DFT-PBEsol run on intermetallic Ca6AgAuSn4 (I4/mmm, tetragonal) finished: density = 5.477 g/cm³, mean distance to the nearest neighbour = 3.206 Å, lattice constant a = 4.975 Å, lattice constant c = 24.99 Å, mean distance from the Sn site to its 14 nearest neighbours = 3.509 Å
PET-OMAD-S (machine-learned potential) run on RuP (ruthenium monophosphide) (Pnma, orthorhombic) finished: volume = 13.1 Å³ per atom
CHGNet 0.3.0 (machine-learned potential) run on lanthanum copper tin sulfide LaCuSnS3 (P2_1/m, monoclinic), under biaxial strain of -1% in the (001) plane finished: energy relative to the unstrained cell = 0.601 meV/atom, mean in-plane stress, positive in tension = -0.388 GPa
hybrid DFT (HSE06) run on ordered Al1.5Ga0.5SbBi (Fmm2, orthorhombic), uniaxial [010] strain of -1% finished: calculated band gap = 0.74 eV
rVV10 run on CoPS4 (C2/m, monoclinic) (remark: without LO-TO splitting) finished: highest zone-center phonon frequency = 450 cm⁻¹
DFT (r2SCAN) run on ordered K3Au2Br0.5Cl0.5 (I4/mmm, tetragonal) (remark: doubtful) finished: mean electronic relative permittivity = 4.812, long-wavelength refractive index (mean over directions) = 2.194
LDA (VWN) run on cobalt germanide Co3Ge (Pm-3m, cubic) finished: density of states within about 0.2 eV of the Fermi level = 1.788 states/eV per atom, mean Fermi velocity = 1.305 10⁵ m/s, spin polarisation near the Fermi level = -67.43 %, largest spin moment on one atom = 1.021 μB
DFT-PBEsol run on intermetallic Mo2Ru4IrAl (R-3m, rhombohedral) finished: volume = 14.1 Å³ per atom